Calculated properties

optB88-vdW//rev-vdW-DF2 run on *HCOO → *CO₂ + *H over Ru(0001) (remark: not checked against measurements) finished: ΔE_rxn (species adsorbed separately) = 0.33 eV
rev-vdW-DF2 run on *CH₃CH(CH₃)OH → *CH₃CH(CH₃)O + *H over Mo(110) (remark: not checked against measurements) finished: ΔE_rxn (species adsorbed separately) = -1.58 eV